We ran RPBE on oxygen atom bound to the bare copper(100) surface (θ = 0.99 nm⁻²) and found that its min. d(O–Cu), adsorbate O to surface Cu is 2.02 Å.